DFT results

the reaction CHNH2* → CNH2* + H* on Ru(10-11) | RPBE//rev-vdW-DF2 | transition-state energy relative to the adsorbed reactant 0.44 eV
BH3(ads) → BH2(ads) + H(ads) on Mo(110) at an O precoverage of 10.7 nm⁻², surface cell area 1.12 nm² | r2SCAN+rVV10//rev-vdW-DF2 (remark: the same calculation in rev-vdW-DF2 missed its lab check on clean surfaces' barriers; the layer has a lower arrangement that the search missed; the barrier may be far too high, as the path may not begin at the reactant's lowest pose; the layer rearranges into a higher form than its reference, and a lower one may exist; the barrier may be too low, as DFT didn't follow the whole path) | transition-state energy relative to the adsorbed reactant 0.80 eV | ΔEa,app (covered − clean), with gas-phase reference states 1.36 eV